Calculated properties

r2SCAN gives the (01$\bar{1}$2) surface plane of Ge$_3$Na$_4$O$_{12}$Sn$_2$ in No. 167 a surface energy σ of 0.93 J/m². r²SCAN+rVV10 predicts that the (101) surface of PbHg6Cd11Se6S12 in P1 has a surface energy σ of 0.38 J/m². r²SCAN+U+rVV10 predicts that the (-111) surface of VO[BO2(OH)2] in P-1 has a surface energy σ of 0.40 J/m². r2SCAN predicts that the (110) surface plane of barium protactinium oxide Ba$_2$Pa$_2$O$_7$ in No. 227 has a surface energy σ of 1.26 J/m². r2SCAN gives the (100) surface plane of Bi$_2$Ge$_2$O$_7$ in No. 12 (remark: perhaps lowered by a distortion) a surface energy σ of 0.62 J/m². r²SCAN+rVV10 gives the (101) surface plane of L10 AgPd a surface energy σ of 1.51 J/m². r2SCAN predicts that the (10$\bar{1}$0) surface plane of scandium cobalt germanide Sc$_4$Co$_7$Ge in No. 164 has a surface energy σ of 1.92 J/m². r2SCAN predicts that the (01-12) surface of ThAl2Ge2 in P-3m1 has a surface energy σ of 0.74 J/m². r2SCAN gives the (111) surface plane of Zr-Tl compound ZrTl in No. 63 a surface energy σ of 0.98 J/m². r2SCAN predicts that the (011) surface plane of terbium osmium phosphide TbOs$_2$P in No. 14 has a surface energy σ of 1.55 J/m². r2SCAN predicts that the (103) surface of UTaC2 in Pnma has a surface energy σ of 2.59 J/m². r2SCAN gives the (20$\bar{2}$1) surface plane of hafnium tantalum nitride HfTaN$_2$ in No. 194 a surface energy σ of 1.92 J/m². r2SCAN predicts that the (401) surface plane of Ga$_2$GeNi$_3$Si$_3$ in No. 64 (ISPIN = 1) has a surface energy σ of 1.28 J/m². r²SCAN+rVV10 gives the (11-1) surface of Ba2PdH4 in P21/m a surface energy σ of 0.57 J/m². r2SCAN gives the (102) surface plane of Ba$_2$F$_5$LaS in No. 129 a surface energy σ of 0.44 J/m². r2SCAN gives the (11$\bar{2}$0) surface plane of titanium tin oxide TiSnO$_3$ in No. 160 a surface energy σ of 0.58 J/m². r²SCAN+rVV10 predicts that the (20$\bar{1}$) surface plane of Cd$_2$Hg$_2$Se$_3$Te in No. 5 has a surface energy σ of 0.36 J/m². r²SCAN+rVV10 predicts that the (110) surface of In2GaAlTe4 in I-42m has a surface energy σ of 0.28 J/m². r2SCAN gives the (120) surface of Y2RhCuAs2 in Pmmn a surface energy σ of 1.20 J/m². r2SCAN predicts that the (20$\bar{1}$) surface plane of Hf$_4$N$_4$SbTe in No. 10 has a surface energy σ of 0.95 J/m². r²SCAN+U+rVV10 gives the (100) surface plane of Cu$_3$O$_4$ in No. 14 a surface energy σ of 1.36 J/m². r²SCAN+rVV10 predicts that the (0001) surface plane of cesium copper sulfide CsCu$_3$S$_2$ in No. 164 has a surface energy σ of 0.34 J/m². r2SCAN predicts that the (111) surface plane of Y-Cu-Au compound YCu$_4$Au in No. 216 (same facet, different termination) has a surface energy σ of 1.51 J/m². r²SCAN+rVV10 gives the (11$\bar{1}$) surface plane of mercury indium telluride HgIn$_6$Te$_4$ in No. 2 a surface energy σ of 0.38 J/m². r2SCAN predicts that the (001) surface plane of rubidium vanadium oxide RbV$_4$O$_{10}$ in No. 12 has a surface energy σ of 0.23 J/m². r2SCAN gives the (211) surface plane of Ge$_8$NaO$_{24}$Sr$_7$ in No. 221 a surface energy σ of 1.07 J/m². r2SCAN predicts that the (10$\bar{1}$0) surface plane of BHf$_5$Si$_3$ in No. 193 has a surface energy σ of 1.93 J/m². r2SCAN gives the (10-10) surface of Li2AgSc3S6 in P31m a surface energy σ of 0.72 J/m². r2SCAN gives the (110) surface plane of Ni-Rh-Bi compound NiRhBi$_4$ in No. 10 (ISPIN = 1) a surface energy σ of 0.60 J/m². r²SCAN+rVV10 predicts that the (121) surface plane of Ag$_2$CdP$_4$Si$_2$ in No. 82 (remark: perhaps lowered by a distortion) has a surface energy σ of 0.75 J/m². r2SCAN predicts that the (151) surface plane of Ni-Pd compound NiPd$_5$ in No. 65 has a surface energy σ of 1.68 J/m². r2SCAN predicts that the (10$\bar{1}$7) surface plane of yttrium hafnium nitride Y$_4$HfN$_5$ in No. 166 has a surface energy σ of 1.50 J/m².